| Crystal | Symmetry | Case | Theory | Ionisation energy of the Si acceptor (E_A − E_VBM) [eV] | Ionization energy of the deepest defect level, measured from the nearer band edge [eV] |
|---|---|---|---|---|---|
| AlZnPS | R3m | Si dopant on a P site | r²SCAN, against HSE06's band edges | 1.11 | 1.11 |